Calculated properties

| Formula | Space group | Theory | Remark | Energy of mixing from OsAlO4 and OsInO4 in the P21/c structure [meV/atom] |
|---|---|---|---|---|
| ordered OsAl0.5In0.5O4 | P-1 | HSE06 hybrid DFT | doubtful | -9.264 |